formula; space group; system; theory; remark; result
tetragonal KSrZr2O6; P4/mmm, no. 123; -; optB88-vdW+U; -; average volume per atom 14.6 Å^3/atom
orthorhombic TaRh2B4; Immm, no. 71; -; PET-OMat-S (machine-learned potential); -; B0 290 GPa
CsCl-type RuAl; -; -; hybrid DFT (HSE06); -; density of states within about 0.4 eV of the Fermi energy 0.599 states/eV per atom
Fe2ZnGaAl2; Amm2; -; DFT (LDA); doubtful: it includes the strain energy of another functional's geometry; ΔH_mix relative to FeGaAl (I4mm) and FeZnAl (I4mm) 5.222 meV/atom
monoclinic CuAg2C3N3S3; Cm, no. 8; biaxially strained by +1.2% in the (001) plane; PET-OMAD-S (machine-learned potential); -; average volume per atom 20.1 Å^3/atom
ScAl4Sb5; I-4; -; DFT-PBEsol; -; heat of formation -0.14 eV per atom
Mg3Cu2Pb; P4/mmm; -; DFT (r2SCAN); -; "mass density 6.030 g/cm3; average nearest-neighbour interatomic distance 2.803 Å; a-axis lattice constant 3.208 Å; c lattice constant 10.90 Å; average distance from the Pb site to its 12 nearest neighbors 3.278 Å"
tetragonal MnAl; P4/mmm, no. 123; -; DFT (r2SCAN); doubtful; average volume per atom 13.9 Å^3/atom
NiAu2CuSn2; Immm; +2.25% uniaxial strain along [001]; vdW-DF2; -; average volume per atom 21.2 Å^3/atom
Pb2Zn2Se3Te; R3m; -; DFT (r2SCAN); -; directionally averaged hole effective mass (harmonic mean) 0.581 mₑ
rhombohedral Ga2NP; R3m, no. 160; biaxially strained by -3% in the (0001) plane; AM05; -; calculated band gap Eg 0.00 eV
trigonal MoVS2Se2; P3m1, no. 156; at 2 GPa; optB86b-vdW; -; "density of states within about 0.2 eV of the Fermi energy 0.336 states/eV per atom; spin polarization near the Fermi level -35.10 %; maximum site-projected spin moment 0.684 μB"
hexagonal PdTe; -; [0001] axis strained uniaxially by -0.75%; r2SCAN+SOC; -; "density of states within about 0.2 eV of the Fermi energy 0.529 states/eV per atom; energy relative to the unstrained structure 0.379 meV/atom; stress along the uniaxial loading direction (positive for tension) -0.752 GPa"
La2ZnO2; I4/mmm; -; hybrid DFT (HSE06); -; average volume per atom 22.1 Å^3/atom
rhombohedral Sc5Ga3N8; R-3m, no. 166; fixed Sc5Al3N8 cell; DFT (r2SCAN); -; "average nearest-neighbour interatomic distance 2.156 Å; average distance from the Ga site to its 6 nearest neighbors 2.128 Å"
tetragonal MoNiAu2; P4mm, no. 99; -; MS-B86bl; doubtful: it includes the strain energy of another functional's geometry; heat of formation 0.04 eV per atom